First-principles data

Task: estimate the DFT (r2SCAN) result for an O atom (bonded to 3 Ga; to 3 Ga and 1 Zn without the defect; 2.41 Å from the defect) at interstitial H (charge +1; as a hydroxyl; nearest metals Ga at 2.4 Å, Ga at 2.4 Å, Zn at 2.4 Å, Ga at 2.8 Å and Zn at 3.1 Å) in amorphous InGaZnO_x (In/Ga/Zn molar ratio 1/4/1) (remark: not checked against measurements; a learned potential made the glass; without the cell's charged background, about 0.2 eV higher per unit of positive charge; with the core hole its sign may differ).
Answer: initial-state O 1s binding-energy shift (relative to its element's mean in the defect-free film) -0.25 eV and initial-state O 1s binding-energy shift (relative to the same atom without the defect) -0.09 eV

Q: What does DFT (r2SCAN) give for an O atom (bonded to 1 In and 2 Ga; 2.66 Å from the defect) at an O vacancy holding one H (charge +1; as H on metal; the missing O was bonded to 1 In and 2 Ga; nearest metals Ga at 1.8 Å, Ga at 1.9 Å, In at 2.1 Å, Ga at 3.0 Å and Ga at 3.3 Å) in a-InGaO (In:Ga = 1:2) (remark: not checked against measurements; a learned potential made the glass; without the cell's charged background, about 0.2 eV higher per unit of positive charge; with the core hole its sign may differ)?
A: The initial-state O 1s binding-energy shift (relative to its element's mean in the defect-free film) is 0.04 eV and the initial-state O 1s binding-energy shift (relative to the same atom without the defect) is 0.10 eV.

Q: What does DFT (r2SCAN) give for an O atom (bonded to 3 In and 1 Ga; 2.55 Å from the defect) at interstitial H (charge +1; as a hydroxyl; nearest metals Ga at 2.5 Å, In at 2.6 Å, Ga at 2.6 Å, In at 2.7 Å and In at 2.8 Å) in amorphous InGaZnO_x (In/Ga/Zn molar ratio 3/2/1) (remark: not checked against measurements; a learned potential made the glass; without the cell's charged background, about 0.2 eV higher per unit of positive charge; with the core hole its sign may differ)?
A: The initial-state O 1s binding-energy shift (relative to its element's mean in the defect-free film) is -0.11 eV and the initial-state O 1s binding-energy shift (relative to the same atom without the defect) is -0.05 eV.

Task: estimate the DFT (r2SCAN) result for an O atom (bonded to 3 In and 1 Ga; 3.84 Å from the defect) at interstitial H (charge -1; as a hydroxyl; nearest metals In at 2.6 Å, In at 2.7 Å, In at 2.7 Å, In at 2.7 Å and In at 2.7 Å) in amorphous InGaZnO_x (In/Ga/Zn molar ratio 4/1/1) (remark: not checked against measurements; a learned potential made the glass; the structure isn't a minimum in HSE06; it may ionize in a larger cell; metals trap two of the electrons, and in HSE06 such forms are almost never as stable as charge +1; without the cell's charged background, about 0.2 eV higher per unit of positive charge; with the core hole its sign may differ).
Answer: initial-state O 1s binding-energy shift (relative to its element's mean in the defect-free film) 0.34 eV and initial-state O 1s binding-energy shift (relative to the same atom without the defect) 0.10 eV